First-principles data

Q: What does optB86b-vdW give for orthorhombic Sc3AlC (space group Cmmm)?
A: The DOS within ~0.2 eV of E_F is 0.612 states/eV per atom.

Task: estimate the GFN1-xTB (tight binding) result for rhombohedral In7PAs6 (space group R3m) (+2% [11-20] uniaxial strain).
Answer: strain energy E_s 1.483 meV/atom and uniaxial stress (tension positive) 0.860 GPa

Q: What does PBEsol give for SrNb2Si2C (space group P4/mmm)?
A: The DOS within ~0.2 eV of E_F is 0.506 states/eV per atom, the VRH shear modulus G is 83.17 GPa, the modulus of elasticity (Hill average) is 207.6 GPa, the C11 is 305.9 GPa, the C12 is 90.87 GPa and the C13 is 65.42 GPa.

Q: What does PET-OMat-S (machine-learned potential) give for cubic MgTiAuZn (space group F-43m)?
A: The softest optical mode frequency at q = 0 (negative if unstable) is 96.25 1/cm.

Q: What does PBEsol give for cubic Ag3TaTe4 (space group P-43m)?
A: The bulk modulus is 22 GPa.

Task: estimate the EV93 result for tetragonal Sr2CdO3 (space group I4/mmm) (under 4 GPa).
Answer: direction-averaged optical dielectric constant 4.350 and long-wavelength refractive index n_∞ averaged over polarisation directions 2.086

Q: What does PET-OMAD-S (machine-learned potential) give for monoclinic MgSnO3 (space group C2/m)?
A: The volume per atom is 11.8 Å³/atom.

Q: What does r2SCAN give for tetragonal ScSeF (space group P4/nmm) (remark: without LO-TO splitting)?
A: The highest-frequency Γ mode without LO–TO splitting is 350 1/cm.

Task: estimate the r2SCAN result for SrSnO3 (space group R-3).
Answer: direction-averaged optical dielectric constant 3.548, long-wavelength refractive index n_∞ averaged over polarisation directions 1.884 and birefringence n_∥ − n_⊥ relative to the optic axis -0.082

Q: What does r2SCAN give for orthorhombic K2MgH3F (space group Immm) (under biaxial strain of -1% in the (001) plane)?
A: The a-axis length is 3.943 angstrom, the b-axis lattice constant is 4.018 angstrom, the unit-cell edge length c is 13.52 angstrom, the theoretical density is 1.931 g/cm³, the average nearest-neighbor distance is 2.214 angstrom and the min. K–1NN distance is 2.766 angstrom.

Q: What does HISS+SOC give for monoclinic Na2HgSnSSe3 (space group Cm)?
A: The calculated bandgap is 2.05 eV.

Task: estimate the HISS+SOC result for tetragonal SrAuSi3 (space group I4mm).
Answer: DOS within ~0.2 eV of E_F 0.171 states/eV per atom

Task: estimate the PBEsol result for tetragonal TiTa2Sb (space group P42/mmc).
Answer: formation energy per atom -0.22 eV atom⁻¹

Task: estimate the MACE-MPA-0 (machine-learned potential) result for cubic NaCdP (space group F-43m).
Answer: volume per atom 21.9 Å³/atom

Task: estimate the r2SCAN result for monoclinic Rb2PdF2IBr (space group Pm).
Answer: m_e* 1.01 m_0

Q: What does PBEsol+DMFT give for ScCoC2 (space group Amm2)?
A: The largest long-lived d-shell local moment in the paramagnetic state is 0.140 μB, the largest unscreened (instantaneous) d-shell local moment is 1.418 μB and the mass enhancement m*/m is 1.260.

Task: estimate the PBEsol result for W2Ge3 (space group I4/mmm).
Answer: volume per atom 15.0 Å³/atom

Task: estimate the PBEsol result for tetragonal Mn2Fe2N (space group P4/mmm).
Answer: volume per atom 9.9 Å³/atom

Task: estimate the HSE06 result for cubic Sc4Rh4Te3S (space group P-43m) (remark: doubtful: it includes the strain energy of another functional's geometry).
Answer: mixing enthalpy with respect to F-43m ScRhTe and F-43m ScRhS 35.12 meV/atom

Task: estimate the PET-OMat-S (machine-learned potential) result for VTl2F4 (space group I4/mmm).
Answer: softest optical mode frequency at q = 0 (negative if unstable) 32.10 1/cm

Q: What does vdW-DF2 give for ZrV2Mo3 (space group Cmmm) (on the lattice of TiV2Mo3)?
A: The DOS within ~0.2 eV of E_F is 0.896 states/eV per atom.

Task: estimate the mBEEF result for trigonal Ga3NPSb (space group P3m1).
Answer: volume per atom 19.9 Å³/atom

Q: What does PBEsol give for tetragonal LuSi2TaO8 (space group I-4) (remark: doubtful)?
A: The m_e* is 4.17 m_0.

Q: What does rVV10 give for monoclinic PtSBr2 (space group P21/m) (under biaxial strain of -1% in the (100) plane)?
A: The volume per atom is 25.2 Å³/atom.

Task: estimate the B1WC result for orthorhombic Na2MgZnSbAs (space group Pmm2) (remark: doubtful: it includes the strain energy of another functional's geometry).
Answer: mixing enthalpy with respect to P-4m2 Na2MgZnAs2 and P-4m2 Na2MgZnSb2 13.67 meV/atom

Task: estimate the LDA result for cubic Nb3Rh (space group Pm-3n).
Answer: DOS within ~0.4 eV of E_F 0.910 states/eV per atom

In experiments on Ca2Sn (PbCl2 type, Pnma), the band gap is 0.9 eV.
Q: What does PBEsol+SOC give for cubic Ca2Sn (space group Fm-3m)?
A: The calculated min. direct gap is 0.604 eV.

Q: What does PBEsol give for monoclinic Zr3NbSi4 (space group Pm) (remark: without LO-TO splitting)?
A: The highest-frequency Γ mode without LO–TO splitting is 420 1/cm.

Q: What does PET-MAD-S 1.6 (machine-learned potential) give for MgZrNi2 (space group Fm-3m) (+1.5% shear strain between [001] and [110])?
A: The softest optical mode frequency at q = 0 (negative if unstable) is 91.86 1/cm.

Q: What does PET-OMAD-S (machine-learned potential) give for tetragonal LaRu2Ga2 (space group I4/mmm) (remark: doubtful: it relaxed to a cell whose proportions differ from the given one's by over 8%)?
A: The softest optical mode frequency at q = 0 (negative if unstable) is 47.24 1/cm.

Task: estimate the PET-OMAD-S (machine-learned potential) result for Lu3TlC (space group Pm-3m).
Answer: isotropic aggregate V_P 3.861 km/s, transverse sound velocity v_t of the polycrystalline aggregate 2.365 km/s and Debye temperature from elastic constants 281.3 K

Task: estimate the optB88-vdW result for GaAlN2 (space group R3m) (+1.2% biaxial strain in the (0001) plane).
Answer: strain energy E_s 4.337 meV/atom and mean in-plane stress (negative in compression) 5.204 GPa